First-principles data

With r²SCAN+rVV10, we obtain for a free-standing (011) film of 8 cation layers cut from monoclinic (P21/c) Hf0.5Zr0.5O2 (Hf and Zr in alternate planes, with 3 × (O added as a peroxide) on each face per 38 Å² cell) (remark: not checked against measurements) a mean bond length in cation layer 7 (counted from the face with the higher vacuum level) of 2.147 Å and a mean bond length in cation layer 8 (counted from the face with the higher vacuum level) of 2.148 Å.